Calculated properties

## Mg3O6W (space group R-3), neutral O vacancy (VO)
r2SCAN results
total magnetic moment difference (cell with one vacancy minus perfect cell): 0.00 μB